DFT results

Crystal; System; Functional; Remark; Result
amorphous InGaZnO4 (cooled at 270 K/ps); "O atom (bonded to 2 In, 1 Ga and 1 Zn; 3.88 Å from the defect) at an O vacancy holding one H (charge +1; as H on metal; the missing O was bonded to 2 In and 1 Zn; nearest metals Zn at 1.9 Å, In at 2.1 Å, In at 2.3 Å, Ga at 3.2 Å and Ga at 3.3 Å)"; r2SCAN meta-GGA; "not checked against measurements; a learned potential made the glass; without the cell's charged background, about 0.2 eV higher per unit of positive charge; with the core hole its sign may differ"; "O 1s XPS binding energy shift (initial-state approximation) referenced to the mean of all O sites in the defect-free film 0.27 eV; initial-state ΔBE(O 1s) vs. the same atom without the defect 0.13 eV"
unimolecular decomposition of CHFCl(g) to CFCl(g) and H(g); -; PBE0-D3(BJ)//ωB97X-D3(BJ); not checked against measurements; BDE(0 K) 3.38 eV
monoclinic ZrO2; Pb dopant on a Zr site (Pb(Zr)), energetically preferred configuration in each charge state; HSE06 hybrid DFT; not checked against measurements; "E(2-/0) - E_VBM 3.11 eV; rate of change with pressure of ET − EV for the (0/-2) level 36 meV/GPa; d[EC − ε(0/-2)]/dP -40 meV/GPa"
dissociation of adsorbed AlH2(N(CH3)3) into adsorbed AlH(N(CH3)3) and an adsorbed H atom on the (110) surface of Mo; -; harmonic transition-state theory on rev-vdW-DF2; "this method missed its lab check on barriers; no saddle, as the path falls straight to the products; further bonds break past the saddle"; "log₁₀ of the forward rate constant kf (s⁻¹) at 200 °C 12.8; log₁₀ of the forward rate constant kf (s⁻¹) at 300 °C 12.8; log₁₀ of the forward rate constant kf (s⁻¹) at 400 °C 12.7; base-10 logarithm of the per-site reverse rate constant in s⁻¹ at 300 °C and unit coverages 11.2"